{"compound": "a-Si3N4 with an areal density of 4.3 per nm² for NH2 and 4.3 per nm² for NH", "system": "reaction N-H* + MoCl5 → N-MoCl4* + HCl at a full inhibitor layer of butanoic acid (bound by nPrCOOH + NH2* → C4H7O2* + NH3; 4.3 per nm²), less one molecule per cell,, supercell area 1.16 nm², p_gas = 10 Pa", "method": "transition-state theory on rev-vdW-DF2//r²SCAN+rVV10", "remark": "not checked against measurements; from a constrained structure, not a true saddle; its edge-sharing tetrahedra may be unusually reactive; one patch of a glass that a learned potential made; the slab has a lower form; the true top may be higher; with estimated vibrations", "Arrhenius activation energy of the reaction from the adsorbed state at 400 °C [eV]": 1.32, "log k (base 10, k in s⁻¹) for the surface reaction from the adsorbed state at 400 °C": 3.3, "log10 of the reaction probability per surface collision at 400 °C": -9.8}
{"compound": "amorphous SiO2 with 4.1 OH per nm²", "system": "reaction [C4H9O3P]H* + Hf(OtBu)4 → [C4H9O3P]Hf(OtBu)3* + tBuOH (Hf(OtBu)4 = tetrakis(tert-butoxo)hafnium) at a full inhibitor layer of butylphosphonic acid (bound by BuPO3H2 + OH* → PC4H10O3* + H2O; 3.4 per nm²), 1.45 nm² cell, gas at 10 Pa", "method": "transition-state theory on rev-vdW-DF2//r²SCAN+rVV10", "remark": "not checked against measurements; crowded by its periodic images; from a constrained structure, not a true saddle; one patch of a glass that a learned potential made; the slab has a lower form; the top may be a constrained point on the way into the layer; with estimated vibrations", "Arrhenius activation energy of the reaction from the adsorbed state at 250 °C [eV]": 0.79, "log k (base 10, k in s⁻¹) for the surface reaction from the adsorbed state at 250 °C": 1.2}